Computed values

With PBEsol on rescaled r²SCAN geometries, we obtain for Br trapped at a vacancy of Ti in TiSi (Pnma) (Br next to 4 Si and 4 Ti, host Si displaced off the lattice sites) (remark: not checked against measurements; the lowest interstitial has a host atom off its site, which may take a high barrier to reach; in the undisturbed crystal it would dissolve less, bind to vacancies more strongly and perhaps move faster; the small cell strains the interstitial, raising its energy) an interstitial Br–vacancy binding energy without zero-point correction (positive = attractive) of 4.74 eV and a Br–vacancy binding energy (relative to interstitial Br, positive for attraction, with r2SCAN ZPE correction) of 4.74 eV.

With r²SCAN+rVV10 on rescaled r²SCAN geometries, we obtain for Br trapped at a vacancy of Ru in RuAl (Pm-3m) (Br next to 8 Al and 6 Ru) (remark: not checked against measurements; the small cell strains the interstitial, raising its energy) an interstitial Br–vacancy binding energy without zero-point correction (positive = attractive) of 5.37 eV and a Br–vacancy binding energy (relative to interstitial Br, positive for attraction, with r2SCAN ZPE correction) of 5.40 eV.